Task: estimate the DFT-r2SCAN result for PbSnI₄ (lead tin iodide) [P2/m].
Answer: electron effective mass for density of states calculations 0.44 m_0, effective electron mass m_n* in the direction of lowest mass 0.28 m_0, electron effective mass in the heaviest direction 1.37 m_0, splitting between the lowest and next conduction bands at the conduction band minimum 0.73 eV, m*_DOS,h 1.40 m_0 and hole effective mass in the lightest direction 0.72 m_0

Q: What does r²SCAN+D4 give for GeCN2 [R-3m]?
A: The electron effective mass for density of states calculations is 0.47 m_0, the minimum interband spacing to the next-higher band over near-edge electron states is 3.29 eV, the effective electron mass m_n* in the direction of lowest mass is 0.43 m_0, the electron effective mass in the heaviest direction is 0.50 m_0, the splitting between the lowest and next conduction bands at the conduction band minimum is 4.03 eV and the m*_DOS,h is 2.82 m_0.

Task: estimate the r²SCAN+rVV10 result for NaFeSe2 [I-42d].
Answer: electron effective mass for density of states calculations 1.68 m_0, effective electron mass m_n* in the direction of lowest mass 1.84 m_0, electron effective mass in the heaviest direction 2.30 m_0, splitting between the lowest and next conduction bands at the conduction band minimum 0.21 eV, m*_DOS,h 3.14 m_0 and hole effective mass in the lightest direction 0.84 m_0

Q: What does r²SCAN+rVV10 give for vacancy-ordered double perovskite dicesium tin hexaiodide?
A: The electron effective mass for density of states calculations is 0.21 m_0, the effective electron mass m_n* in the direction of lowest mass is 0.23 m_0, the electron effective mass in the heaviest direction is 0.23 m_0, the splitting between the lowest and next conduction bands at the conduction band minimum is 4.17 eV, the m*_DOS,h is 4.44 m_0 and the hole effective mass in the lightest direction is 1.16 m_0.